Calculated properties

formula, space group, theory, result
Lu3Ga5O12, Ia-3d, r2SCAN, closest Ga–O contact distance 1.84 Å; closest Lu–O contact distance 2.31 Å
Zn2NiO4, Imma, r2SCAN, closest Ni–O contact distance 1.86 Å; closest Zn–O contact distance 1.92 Å
wurtzite BeO, P63mc, r2SCAN, closest Be–O contact distance 1.64 Å
ZrNi4As2, P4_2/mnm, r2SCAN, closest Ni–As contact distance 2.34 Å; closest Zr–As contact distance 2.82 Å